First-principles data

LDA (VWN) run on monoclinic HfTa2W3C6 (Pm, no. 6) finished: density of states within about 0.4 eV of the Fermi energy = 0.362 states/eV per atom
PBE+rVV10L run on tetragonal CoNiSi4(101) slab (P4/mmm, no. 123), film 6.2 angstroms in thickness (remark: doubtful) finished: density of states within about 0.2 eV of the Fermi energy = 0.222 states/eV per atom
HSE06 run on orthorhombic Ga2AlNAs2(010) slab (Imm2, no. 44), film 7.7 angstroms in thickness finished: electron affinity = 3.97 eV
WC run on orthorhombic RbKS3 (Cmc2_1, no. 36) (remark: doubtful: it includes the strain energy of another functional's geometry) finished: enthalpy of formation = -0.84 eV atom⁻¹
PBEsol run on tetragonal TiVO4 (P-42_1m, no. 113) finished: lattice parameter along the a axis = 4.558 angstrom, unit-cell edge length c = 5.764 angstrom, density ρ = 4.515 g cm⁻³, average distance from each atom to its closest neighbor = 1.894 angstrom, shortest interatomic contact = 1.868 angstrom
PBE run on Ta3Mo2C5 (C2/m), Zr substituting for Ta (site 1 of 2), 1 in 9 finished: density of states within about 0.4 eV of the Fermi energy = 0.353 states/eV per atom
r2SCAN run on trigonal SnSi7 (P3m1, no. 156) finished: density of states within about 0.4 eV of the Fermi energy = 0.076 states/eV per atom
PET-OMAD-S (machine-learned potential) run on V6GaSi (Pm-3), Ge substituting for Ga, 1 in 4 finished: ΔE_sub = -0.75 eV